Computed values

Calculations on SrRu2Si2 (I4/mmm) with PET-OMat-S (machine-learned potential) yield a highest phonon frequency at q = 0 for the cell used in the calculation of 393.8 cm⁻¹.